First-principles data

F diffusion along the coincidence interface of Rh(111) with N-terminated wurtzite AlN(000-1), 4:3 coincidence cell, rotation angle 30°, AlN strained by -0.1% and -0.1%; RPBE (remark: the same calculation in r2SCAN missed its lab check; an idealized interface); F–V pair migration energy along [-101] (Rh sites): 1.47 eV; F–V pair migration energy along [1-21] (Rh sites): 1.47 eV
diffusion of fluorine in bulk rhodium; r2SCAN+rVV10 (remark: the same calculation in r2SCAN missed its lab check); F_Rh–V_Rh pair migration barrier: 1.94 eV; migration barrier of interstitial F: 1.03 eV